Computed values

According to DFT (r2SCAN), a neutral Al vacancy (site 3 of 3) in Nb2MoAl3N6 in P3m1 (48-atom cell, from the pure elements) has an E$_{form}$ of 6.09 eV.
According to DFT (r2SCAN), neutral $\mathrm{V_{Au}}$ (site 2 of 3) in AuSn$_3$ in C2 (in the tin-rich limit, using a cell of 32 atoms) (remark: doubtful: it includes the strain energy of another functional's geometry) has an E$_{form}$ of 0.78 eV.
At the hybrid DFT (HSE06) level, a neutral Zn vacancy in VRu2Zn in Fm-3m (32-atom cell, from the pure elements) (remark: doubtful: it includes the strain energy of another functional's geometry) shows an E$_{form}$ of 3.24 eV.
According to hybrid DFT (HSE06), a neutral Ca interstitial in Ca3YIn12 in P4/mmm (32-atom cell, from the pure elements) (remark: doubtful: it includes the strain energy of another functional's geometry) has an E$_{form}$ of 1.51 eV.
According to DFT (PBEsol), neutral $\mathrm{Hf_{Pt}}$ (site 2 of 2) in ScHfPt$_4$Si$_2$ in Amm2 (32-atom supercell, referenced to the pure elements) has an E$_{form}$ of 1.84 eV.
At the hybrid DFT (HSE06) level, a neutral Zr-on-Hf antisite in MgHfZr6 in P4/mmm (32-atom cell, from the pure elements) (remark: doubtful: it includes the strain energy of another functional's geometry) shows an E$_{form}$ of 0.05 eV.
At the PET-MAD-S 1.6 (machine-learned potential) level, neutral $\mathrm{V_{Ba}}$ (12-fold site) in Ba$_3$Ti$_2$S$_7$ in I4/mmm (24-atom supercell, referenced to the pure elements) (remark: doubtful: the cell's symmetry or starting geometry may have kept it from a lower structure) shows an E$_{form}$ of 7.44 eV.
At the SevenNet-l3i5 (machine-learned potential) level, neutral $\mathrm{V_{Ge}}$ (next to 3 Ir) in Mg$_4$IrPdGe$_2$ in P$\bar{6}$m2 (32-atom supercell, referenced to the pure elements) shows an E$_{form}$ of 1.61 eV.
At the hybrid DFT (HSE06) level, a neutral Ir vacancy (site 3 of 3) in TiIr5 in Cmmm (36-atom cell, Ir-rich) (remark: doubtful: it includes the strain energy of another functional's geometry) shows an E$_{form}$ of 3.02 eV.
According to TM, neutral $\mathrm{V_{C}}$ (site 5 of 5) in ordered Ta$_{0.5}$Nb$_{0.5}$C in P$\bar{1}$ (32-atom supercell, referenced to the pure elements) (remark: doubtful: it includes the strain energy of another functional's geometry) has an E$_{form}$ of 0.43 eV.
At the AM05 level, neutral $\mathrm{V_{K}}$ (14-fold site) in ordered KLiS$_{0.5}$Se$_{0.5}$ in P4mm (24-atom supercell, referenced to the pure elements) (remark: doubtful: it includes the strain energy of another functional's geometry) shows an E$_{form}$ of 2.76 eV.
At the vdW-DF level, a neutral Rh vacancy (site 1 of 3) in Sr2Rh4InAs3 in P-4m2 (30-atom cell, from the pure elements) (remark: doubtful: it includes the strain energy of another functional's geometry) shows an E$_{form}$ of 0.51 eV.
According to MACE-MPA-0 (machine-learned potential), neutral $\mathrm{V_{Pt}}$ (site 2 of 2) in YRh$_2$Pt in C2/m (36-atom supercell, referenced to the pure elements) has an E$_{form}$ of 1.71 eV.
According to WC, a neutral Cu-on-Zn antisite in NiCuZnAl in P4mm (32-atom cell, from the pure elements) (remark: doubtful: it includes the strain energy of another functional's geometry) has an E$_{form}$ of 0.36 eV.
According to LAK, neutral $\mathrm{V_{Po}}$ in a sheet of RhPoBr (36-atom supercell, referenced to the pure elements) (remark: doubtful: it includes the strain energy of another functional's geometry) has an E$_{form}$ of 2.61 eV.
At the DFT (r2SCAN) level, neutral $\mathrm{V_{O}}$ (next to 1 Sn) in La$_6$SnO$_{12}$ in R$\bar{3}$ (38-atom supercell, referenced to the pure elements) shows an E$_{form}$ of -0.56 eV.